First-principles data

[HSE06] clinopyroxene CaZnGe₂O₆: computed band gap = 4.55 eV
[r2SCAN] MnGe2Se4 (space group Pnma): computed band gap = 0.89 eV